Within GGA-PBEsol, the (010) surface of Sc2InGaN4 (P21/m) (7.9 Å film) is found to have a mean nearest-neighbor separation of 2.061 Å, a film thickness measured between the outermost atomic centers of 6.762 Å and a shortest interatomic contact of 1.926 Å. Within SCAN, Ti3CN2 (P2_1/m) is found to have a N(E) within ~0.4 eV of EF of 0.351 states/eV per atom. LiMg2Pt (R-3m) (under +2% of biaxial strain in the (111) plane) was studied in GGA-PBE, where its lattice constant a equals 4.633 Å and its c equals 11.04 Å. Within GGA-PBEsol, the (001) surface of rock-salt HfN (Fm-3m) (6.8 Å film) is found to have a γ_surf of 1.68 J m⁻². A neutral Hf vacancy (site 1 of 2) in Ba2SrHf3O9 (P2/m) (supercell of 30 atoms) was studied in GGA-PBEsol, where its average displacement of first-nearest-neighbor atoms away from the defect site equals 0.080 Å and its maximum host-atom displacement Δr_max equals 0.266 Å. Within r²SCAN, the (010) surface of TiSiN2O (Cc) (8.7 Å film) is found to have an ionisation energy of 5.27 eV. Fe substituting for W in 2H-WSe2 (P63/mmc) (under +4.5% of biaxial strain in the (0001) plane, 12.5% Fe) was studied in rev-vdW-DF2, where its lattice constant a equals 3.428 Å, its c equals 12.75 Å, its average of the 6 shortest interatomic distances from the doping site equals 2.482 Å and its volumetric strain based on volume per atom equals -0.964 %. AlIn3P4 (P-43m) was studied in GGA-PBE, where its lattice constant a equals 5.839 Å. Within r2SCAN+rVV10, a freestanding sheet of In2SeS (Cm) (N = 2 layers) is found to have an ionisation energy of 6.12 eV. Within GGA-PBE, LiBiI4 (Imma) is found to have an atomic volume of 40.9 Å³ per atom. a (11-20)-oriented AuAgI2 surface (R3m) (9.1 Å thick) was studied in GGA-PBEsol (remark: doubtful: the cells may differ in a second way, such as a distortion that only some of them made, so their differences needn't come from the stated change), where its E_vac − E_CBM equals 3.85 eV. Within GGA-PBEsol, a neutral Se vacancy (next to 2 Bi and 1 Sb) in a sheet of BiSbSe2Te (supercell of 20 atoms) is found to have an ionisation energy of 5.06 eV. Within HSE, a (11-20)-oriented wurtzite InSb surface (P6_3mc) (9.4 Å thick) is found to have an E_vac − E_CBM of 3.62 eV. Measurements on InSb (phase not stated) find an electron affinity of 4.59 eV (77 K). Within GGA-PBE, a neutral P-on-I antisite in MgCdPI (P3m1) (under -1% of biaxial strain in the (0001) plane (on the ordered crystal's own axes), 36-atom cell) is found to have an average displacement of first-nearest-neighbor atoms away from the defect site of -0.546 Å and a maximum host-atom displacement Δr_max of 1.204 Å. a (11-20)-oriented Mn2NiAuSb2 surface (R3m) (8.6 Å thick) was studied in GGA-PBE, where its work function equals 4.21 eV. a (010)-oriented Ga2Al3As3Sb2 surface (Cm) (8.4 Å thick) was studied in GGA-PBE, where its E_vac − E_CBM equals 4.02 eV. Within LDA, corundum-type In2O3 is found to have a lattice constant a of 5.472 Å, a c of 14.39 Å, a theoretical density of 7.410 g/cm^3, a mean nearest-neighbor separation of 2.114 Å and an avg. distance from In to its 6 NNs of 2.177 Å. Measurements on In2O3 (R-3c) find a = 5.49, c = 14.52 Å (corundum type) and a density of 7.311 g/cm³ (hexagonal). Within GGA-PBEsol, a neutral O vacancy (site 2 of 2) in SnO2 (I4/m) (O-rich limit, 36-atom supercell) is found to have a formation energy E_f of 3.85 eV. Ta3NbC4 (C2/m) was studied in PET-MAD-S 1.6 (machine-learned potential) (remark: without LO-TO splitting), where its highest phonon wavenumber at q = 0 (without LO–TO splitting) equals 626 1/cm. A Cd-on-Al substitution (site 1 of 3) in ScAl3N4 (P3m1) (1-in-12 replacement) was studied in LDA, where its largest local spin magnetic moment μ_spin equals 0.301 Bohr magnetons. Within PBE+D3(BJ), a freestanding sheet of Sn2S3Se (C2/m) (N = 2 layers) is found to have a cleavage energy of 0.33 J m⁻². Within r²SCAN, neutral antisite Zr on the Nb sublattice in ZrTiNbN3 (Imm2) (supercell of 30 atoms) is found to have a N(E) within ~0.4 eV of EF of 0.376 states/eV per atom. Se substituting for S (next to 1 Cu) in SrCuOS (Pm) (1 in 8) was studied in AM05 (remark: doubtful: it includes the strain energy of another functional's geometry), where its energy of substitution equals 0.28 eV. Within MACE-MPA-0 (machine-learned potential), BaSrTi2O6 (Cm) is found to have an atomic volume of 12.9 Å³ per atom. A freestanding sheet of MoSe2 was studied in r²SCAN, where its E_vac − E_CBM equals 4.04 eV. Within GGA-PBEsol, a freestanding sheet of Zr2Sn2S4Te3Se is found to have a formation energy per atom of -0.73 eV/atom. A freestanding sheet of BiSbSe3 (R3m) (1-layer-thick film) was studied in PBE+D3(BJ), where its formation energy per atom equals -0.26 eV/atom. MnFe2Ni3 (Pmmm) was studied in MEAM (force field), where its lowest zone-centre optic mode frequency (negative when imaginary) equals 50.26 1/cm. a (110)-oriented body-centered cubic Au surface (6.9 Å thick) was studied in GGA-PBEsol, where its γ_surf equals 1.06 J m⁻². Measurements on Au (Fm-3m) find a mean surface energy of 1.39 J/m² (at melting point). A (100)-oriented slab of NbWO4 (approximately 11 Å in thickness, {110}-oriented in the parent tetragonal frame, sulfur in place of the outermost oxygen) was studied in GGA-PBE, where its N(E) within ~0.2 eV of EF equals 0.538 states/eV per atom. The (11-20) surface of wurtzite AlAs (P63mc) (8.0 Å film) was studied in WC, where its calculated VBM–CBM gap equals 1.67 eV. In the lab, bulk AlAs (F-43m) shows a band gap of 2.16 eV (approximate). Within GGA-PBE, Mg3Zn3S2Se4 (P-4m2) is found to have a calculated largest spacing between adjacent energy levels near the Fermi level of 1.977 eV and a calculated highest occupied to lowest unoccupied eigenvalue gap of 1.977 eV.